Computed values

1. Ruddlesden-Popper Sr3Zr2O7, (001) film at -2% biaxial strain, space group Cmc21: r2SCAN+rVV10 (remark: not checked against measurements) ⟨Sr–X⟩ bond length 2.613 Å, shortest Sr–ligand distance 2.455 Å, effective coordination number of Sr 6.7, largest Sr displacement magnitude u_max from ideal positions 0.20 Å, ⟨Zr–X⟩ bond length 2.082 Å, shortest Zr–ligand distance 2.062 Å
2. Ruddlesden-Popper phase Sr4Ti3O10 with 1 Hf substituted for Ti in a cell of 2 formula units, stress-free, space group C2/m: r2SCAN+rVV10 (remark: not checked against measurements) ⟨Sr–X⟩ bond length 2.698 Å, shortest Sr–ligand distance 2.466 Å, effective coordination number of Sr 9.7, largest Sr displacement magnitude u_max from ideal positions 0.08 Å, ⟨Ti–X⟩ bond length 1.957 Å, shortest Ti–ligand distance 1.935 Å
3. perovskite-structured SrSnO3, (110) film at 0% biaxial strain, space group Pnma: r2SCAN+rVV10 (remark: not checked against measurements; functionals give different space groups) ⟨Sr–X⟩ bond length 2.672 Å, shortest Sr–ligand distance 2.509 Å, effective coordination number of Sr 8.4, largest Sr displacement magnitude u_max from ideal positions 0.16 Å, ⟨Sn–X⟩ bond length 2.057 Å, shortest Sn–ligand distance 2.055 Å
4. perovskite SrTiO3/LaAlO3 (111) superlattice, 1 and 1 cation planes in turn, stress-free, space group I-4: r2SCAN+rVV10 (remark: not checked against measurements; its symmetry isn't settled) ⟨Sr–X⟩ bond length 2.693 Å, shortest Sr–ligand distance 2.599 Å, effective coordination number of Sr 11.5, largest Sr displacement magnitude u_max from ideal positions 0.00 Å, ⟨La–X⟩ bond length 2.669 Å, shortest La–ligand distance 2.550 Å
5. perovskite-structured SrTiO3, (110) film clamped to the lattice of SrMoO3, space group P1: r2SCAN+rVV10 (remark: not checked against measurements; its symmetry isn't settled) ⟨Sr–X⟩ bond length 2.758 Å, shortest Sr–ligand distance 2.619 Å, effective coordination number of Sr 11.5, largest Sr displacement magnitude u_max from ideal positions 0.10 Å, ⟨Ti–X⟩ bond length 1.951 Å, shortest Ti–ligand distance 1.881 Å
6. perovskite SrHfO3 with 2 substitutional Ta_Hf and 1 V_Sr in 8 formula units, lowest arrangement found, stress-free, space group P1: r2SCAN+rVV10 (remark: not checked against measurements) ⟨Sr–X⟩ bond length 2.713 Å, shortest Sr–ligand distance 2.511 Å, effective coordination number of Sr 9.2, largest Sr displacement magnitude u_max from ideal positions 0.14 Å, ⟨Hf–X⟩ bond length 2.071 Å, shortest Hf–ligand distance 2.025 Å
7. La/Na co-substituted Sr3Ti2O7 (Ruddlesden-Popper phase, 1 La and 1 Na replacing Sr in 2 f.u.), lowest arrangement found, stress-free, space group P1: r2SCAN+rVV10 (remark: not checked against measurements) ⟨Sr–X⟩ bond length 2.667 Å, shortest Sr–ligand distance 2.442 Å, effective coordination number of Sr 9.1, largest Sr displacement magnitude u_max from ideal positions 0.08 Å, ⟨La–X⟩ bond length 2.676 Å, shortest La–ligand distance 2.543 Å
8. perovskite (SrTiO3)_8 containing 4 substitutional Ba at Sr positions, one quasi-random cell, (110) film at +2% biaxial strain, space group Cc: r2SCAN+rVV10 (remark: not checked against measurements; for one orientation of the dopants) ⟨Sr–X⟩ bond length 2.780 Å, shortest Sr–ligand distance 2.656 Å, effective coordination number of Sr 11.5, largest Sr displacement magnitude u_max from ideal positions 0.17 Å, ⟨Ba–X⟩ bond length 2.839 Å, shortest Ba–ligand distance 2.745 Å
9. perovskite SrTiO3 with 1 Sc for Ti and 1 Ta for Ti in 8 formula units, lowest arrangement found, stress-free, space group P1: r2SCAN+rVV10 (remark: not checked against measurements; functionals give different space groups) ⟨Sr–X⟩ bond length 2.730 Å, shortest Sr–ligand distance 2.509 Å, effective coordination number of Sr 10.8, largest Sr displacement magnitude u_max from ideal positions 0.14 Å, ⟨Ti–X⟩ bond length 1.951 Å, shortest Ti–ligand distance 1.853 Å
10. perovskite SrTiO3/SrHfO3 (111) superlattice, 1 and 3 cation planes in turn, stress-free, space group P21/c: r2SCAN+rVV10 (remark: not checked against measurements) ⟨Sr–X⟩ bond length 2.707 Å, shortest Sr–ligand distance 2.523 Å, effective coordination number of Sr 9, largest Sr displacement magnitude u_max from ideal positions 0.15 Å, ⟨Ti–X⟩ bond length 1.975 Å, shortest Ti–ligand distance 1.962 Å
11. Ruddlesden-Popper Sr2HfO4, (001) film at 0% biaxial strain, space group P42/ncm: r2SCAN+rVV10 (remark: not checked against measurements) ⟨Sr–X⟩ bond length 2.627 Å, shortest Sr–ligand distance 2.404 Å, effective coordination number of Sr 6.6, largest Sr displacement magnitude u_max from ideal positions 0.13 Å, ⟨Hf–X⟩ bond length 2.071 Å, shortest Hf–ligand distance 2.051 Å
12. perovskite-phase SrHfO3 with 1 hafnium substituted for strontium and 1 strontium vacancy for every 8 formula units, lowest arrangement found, stress-free, space group Pmm2: r2SCAN+rVV10 (remark: not checked against measurements) ⟨Sr–X⟩ bond length 2.643 Å, shortest Sr–ligand distance 2.391 Å, effective coordination number of Sr 8.1, largest Sr displacement magnitude u_max from ideal positions 0.18 Å, ⟨Hf–X⟩ bond length 2.084 Å, shortest Hf–ligand distance 1.997 Å
13. perovskite cell of 4 SrTiO3 units with co-substitution of 1 Sr by La and 1 Ti by Al, lowest arrangement found, (111) film at 0% biaxial strain, space group P1: r2SCAN+rVV10 (remark: not checked against measurements; for one orientation of the dopants) ⟨Sr–X⟩ bond length 2.712 Å, shortest Sr–ligand distance 2.595 Å, effective coordination number of Sr 11.3, largest Sr displacement magnitude u_max from ideal positions 0.08 Å, ⟨La–X⟩ bond length 2.668 Å, shortest La–ligand distance 2.549 Å
14. perovskite SrTiO3/CaZrO3 (001) superlattice, 1 and 1 cation planes in turn, stress-free, space group Pc: r2SCAN+rVV10 (remark: not checked against measurements) ⟨Sr–X⟩ bond length 2.644 Å, shortest Sr–ligand distance 2.448 Å, effective coordination number of Sr 8.1, largest Sr displacement magnitude u_max from ideal positions 0.16 Å, ⟨Ca–X⟩ bond length 2.502 Å, shortest Ca–ligand distance 2.364 Å
15. perovskite (SrTiO3)_8 containing 4 substitutional Ca at Sr positions, one quasi-random cell, (110) film at 0% biaxial strain, space group Pm: r2SCAN+rVV10 (remark: not checked against measurements; for one orientation of the dopants) ⟨Sr–X⟩ bond length 2.679 Å, shortest Sr–ligand distance 2.458 Å, effective coordination number of Sr 10.3, largest Sr displacement magnitude u_max from ideal positions 0.17 Å, ⟨Ca–X⟩ bond length 2.513 Å, shortest Ca–ligand distance 2.379 Å